Sr2Zr2Sb2OF2 in I4/mmm, neutral F interstitial, 36-atom cell; r²SCAN+SOC; density of states within about 0.4 eV of the Fermi level 0.264 states/eV per atom